Calculated properties

Compound & Space group & Case & Theory & Remark & Diffusion barrier with -2% equibiaxial strain applied in the (001) plane (most favourable orientation) [eV] \\
\hline
cubic Sc2O3 & Ia-3 & La migration by the interstitial mechanism, path: the lowest for long-range travel, charge +3 & r2SCAN & a rival form or path lies close; it may have changed its form; not checked against measurements & 2.602 \\